Calculated properties

According to DFT (r2SCAN), Cs₂SnCd₂Te₄ (C2/m) has a mean distance from the Cs site to its 14 nearest neighbours of 4.239 Å.
According to DFT (r2SCAN), Cs₃At₂IBr₃Cl₃ (Cm) has a mean distance from the Cs site to its 14 nearest neighbours of 4.024 Å.